Calculated properties

According to r2SCAN ΔSCF on r2SCAN+rVV10 geometries, a surface Hf atom (bonded to 5 O, and to F of the adsorbate; 1.4 Å below the adsorbate-free surface's top heavy atom) beside intact adsorbed CHF3 on clean monoclinic HfO2(001) slab (adsorbed at an areal density of 0.95/nm²) (remark: its lab check passed, but had no case like this; the surface is metastable, as it has a lower form; its calibration, in a metal, may not carry over; a bond of the surface opens; less sure for a transition metal in a compound) has a Hf 4f7/2 BE (vs. E_vac of the adsorbate-free surface, one-point calibration to experiment) of 22.39 eV.